{"formula": "K2NaCrO4", "sg": "I-4, tetragonal", "xc": "r2SCAN+U", "energy of formation [eV per atom]": -1.97}